Task: estimate the r2SCAN+U+rVV10 result for V2SBr4 (space group C2/c).
Answer: formation energy -0.95 eV/atom

Q: What does r2SCAN+rVV10 give for CsMnWCl7 (space group P4_2/mmc, No. 131)?
A: The formation energy is -1.54 eV/atom.

Task: estimate the PBE+U result for ZnMn4O5 (space group I-4, No. 82).
Answer: calculated smallest direct gap 0.89 eV

Q: What does r²SCAN give for ReOs3B (space group P63mc)?
A: The cell volume per atom is 12.7 Å3/atom.

Task: estimate the r²SCAN result for DyBS3 (space group P6_3/m, No. 176).
Answer: cell volume per atom 22.5 Å3/atom

Q: What does r2SCAN+U give for FeTi2VO7 (space group P-1)?
A: The largest site-resolved magnetic moment is 3.80 μB, the spontaneous magnetization is 0.30 T and the energy gain of the FM state over the most stable alternative spin configuration is -95 meV per magnetic atom.

Task: estimate the r²SCAN result for Cs2CuBeF6 (space group P2_1/m, No. 11).
Answer: density 4.08 g cm⁻³, ΔE vs. competing phases 63 meV per atom and atomization energy per atom 4.24 eV/atom

Task: estimate the r2SCAN+rVV10 result for NaBa2IO6 (space group Fm-3m).
Answer: cell volume per atom 14.3 Å3/atom